1. hexagonal ZrMoS4 in P-6m2, no. 187, As incorporated on the S sublattice (AsS) (next to 3 Zr), substitution level 1/16: vdW-DF-C09 (remark: doubtful: it includes the strain energy of another functional's geometry) substitution energy 2.7 eV